Calculated properties

crystal; space group; system; functional; result
CdS4Zn3; #215; hole transport; HSE06 with spin–orbit coupling; "Seebeck coefficient α for a doping density of 1e+18/cm³ at 300 K 583 μV K⁻¹; Seebeck coefficient α for a doping density of 1e+19/cm³ at 300 K 387 μV K⁻¹; Seebeck coefficient α for a doping density of 1e+20/cm³ at 300 K 206 μV K⁻¹; Seebeck coefficient α for a doping density of 1e+21/cm³ at 300 K 70 μV K⁻¹"
Al3CZr5; #193; Zr 3d photoelectron line, reference: zirconium, in space group 194; r²SCAN; "EB referred to the Fermi level 178.57 eV; ΔBE -0.23 eV; initial-state contribution to the core-level shift -0.38 eV; core-level shift due to final-state effects 0.15 eV"
P2RbS7V; #5; temperature: 300 K; r²SCAN+rVV10; "lattice heat conductivity 0.83 W/(m·K); isotope-pure lattice thermal conductivity (LTC) 0.83 W/(m·K); κ_lat (grain size 100 nm) 0.77 W/(m·K); thermal diffusivity due to phonons 0.56 mm²/s; ρc_v 1.49 MJ/(m³ K); anharmonic phonon line width in % of frequency (heat-capacity-weighted average) 3.2"
NiAs-type titanium arsenide; -; -; r²SCAN; calculated band gap Eg 0.0 eV